- the gas-phase ion-pair formation e⁻ + RhCp(CO)(PH3) → RhCp(PH3)⁻ + CO⁺ + e⁻: PBE0-D3(BJ)//ωB97X-D3(BJ) (remark: not checked against measurements) 0 K thermochemical limit for the reaction 15.59 eV
- the gas-phase dissociative ionization e⁻ + MoF4(OH) → MoF3(OH) + F⁺ + 2 e⁻: ωB97M-V//ωB97X-D3(BJ) (remark: not checked against measurements) 0 K thermochemical limit for the reaction 21.67 eV
- gas-phase dissociative ionization e⁻ + BMe(NMe2)2 → BMe(NMe2)⁺ + NMe2 + 2 e⁻: ωB97M-V//ωB97X-D3(BJ) (remark: not checked against measurements) 0 K thermochemical limit for the reaction 10.24 eV
- the gas-phase dissociative electron attachment e⁻ + OsBr2 → OsBr + Br⁻: r2SCAN-D4//ωB97X-D3(BJ) (remark: not checked against measurements; includes a large, rough spin-orbit shift) 0 K thermochemical limit for the reaction 0.10 eV
- gas-phase dissociative electron attachment e⁻ + SiCl3(NHMe) → SiCl3 + NHMe⁻: CCSD(T)//ωB97X-D3(BJ) (remark: not checked against measurements) 0 K thermochemical limit for the reaction 4.07 eV
- dissociative electron capture by gaseous HfFCl₃ to give HfFCl₂ + Cl⁻: r2SCAN-D4//ωB97X-D3(BJ) (remark: not checked against measurements) 0 K thermochemical limit for the reaction 1.69 eV
- gas-phase dissociative electron attachment e⁻ + GeH2(vinyl) → GeH(vinyl) + H⁻: PBE0-D3(BJ)//ωB97X-D3(BJ) (remark: not checked against measurements) 0 K thermochemical limit for the reaction 1.75 eV
- gas-phase EI fragmentation IrH₂F + e⁻ → [IrH₂]⁺ + F + 2e⁻: ωB97M-V//ωB97X-D3(BJ) (remark: not checked against measurements) 0 K thermochemical limit for the reaction 12.80 eV